Within PBEsol, Ti at the Σ19 (331)[11̄0] symmetric-tilt GB of fcc Cu (areal solute density 0.9 atoms/nm²) (remark: the same calculation in r2SCAN missed its lab check) is found to have an energy change on moving the solute from its most stable bulk Cu site to the most stable segregation site (negative if bound) of -0.36 eV.